DFT results

With DFT (PBEsol), we obtain for interstitial O at the asymmetric 53° grain boundary (12 -10 -2 3)/(-4 -6 10 13) in hcp Ru (site ranked 83 of 161 by stability with a machine-learned interatomic potential (1 = most stable), 0.77 solute atoms/nm²) (remark: not checked against measurements) a ΔE_seg (reference: solute at its most stable site in bulk Ru, negative = favourable) of -1.02 eV.